Calculations on W4Al3 (I4/mmm) with HSE06 hybrid DFT (remark: doubtful: it includes the strain energy of another functional's geometry) yield an E_form of -0.07 eV per atom.

With r2SCAN meta-GGA, we obtain for RhBiS (P2_13) a highest Γ-point phonon frequency of the simulation cell of 312.0 cm⁻¹.

Calculations on pyrochlore lutetium titanate (-0.5% (001) biaxial strain) with r2SCAN meta-GGA yield an energy difference ΔE with respect to the unstrained lattice of 0.755 meV per atom and an average in-plane normal stress (+ tensile, − compressive) of -2.145 GPa.

Calculations on Cs3KH3Br (Pmmm) with DFT (PBEsol) yield a m_e* of 0.63 m_0.

Calculations on LaRhIn5 (P4/mmm) with SCAN yield a volume per atom of 23.9 A^3/atom.

With LAK, we obtain for MgAg2GeS4 (I-4) (using the MgAg2SnS4 cell parameters) a calculated VBM–CBM gap of 1.89 eV.

With rMS-RPBEl, we obtain for PdAuSn2 (P-3m1) (remark: doubtful: it includes the strain energy of another functional's geometry) an E_form of -0.42 eV per atom.

With HSE06+D3(BJ), we obtain for Sb2AsS2 (C2/m) an E_form of -0.28 eV per atom.